Computed values

Si(100)-(2×1), with one Cl on each dimer atom, recoil ejection of Si from the surface, kick along the outward normal to the Si atom, which has 4 Si-Si bonds to the surface and lies 3.15 Å below the highest atom, 1.18 nm² cell at 0 K, one trajectory after a recoil of 13.44 eV by r2SCAN molecular dynamics => force on silicon directed back towards the surface at 59.55 fs 1.22 eV/Å, force on silicon directed back towards the surface at 75.25 fs 0.56 eV/Å, force on silicon directed back towards the surface at 93.17 fs 0.92 eV/Å, force on silicon directed back towards the surface at 114.98 fs 0.43 eV/Å, force on silicon directed back towards the surface at 142.18 fs 0.21 eV/Å, force on silicon directed back towards the surface at 170.3 fs 0.28 eV/Å